Calculated properties

cleavage of AlHI2* into AlI2* and H* on Al/Cu-terminated η2-CuAl(001) (setting with b shortest and a longest) | RPBE//rev-vdW-DF2 | activation energy from the adsorbed reactant 0.75 eV | apparent activation barrier, referenced to the gas-phase reactant -0.75 eV
TiN(111)/monoclinic HfO2(001)/TiN(111) capacitor, O atom (bonded to 3 Hf at 2.05 to 2.11 Å; 2.5 Å from the defect's centre; 3.3 Å into the monoclinic HfO2(001) from the electrode's outer plane) at interstitial O (0.9 Å outside the electrode's outer plane) in a stack | r²SCAN ΔSCF (remark: atoms' shifts narrowly missed their lab check; one small model of the interface; the shift's zero is unsure by a few tenths of an eV) | O 1s core-level shift relative to the mean binding energy 3 to 5.5 Å from the metal in defect-free monoclinic HfO2(001) -0.21 eV
Al vacancy near the interface of a SiO2 layer on the polar faces of Al0.25Ga0.75N, 3.9 Å into the Al0.25Ga0.75N from interface 2, the N face, (000-1), of Al0.25Ga0.75N against SiO2, at a site bonded to 4 N | r2SCAN (remark: one site in one model; not converged with the cell's size; the same calculation in HSE06 missed its lab check) | effective U for charge state -1 -0.13 eV
uncovered (110) face of tantalum, Cl atom (bonded to 4 Ta of the surface; one of 2 alike) of the adsorbed product of the step TiCl3* → TiCl2* + Cl* (earlier: TiCl4 dissociates at its bond to Cl), coverage 0.81 per nm² | PBEsol ΔSCF on r²SCAN+rVV10 geometries (remark: not checked against measurements; may be in another magnetic state; the product may have lower forms) | Cl 2p3/2 binding energy shift relative to Cl bonded to Ti in gas-phase TiCl4 (work function of the adsorbate-free surface added) -1.23 eV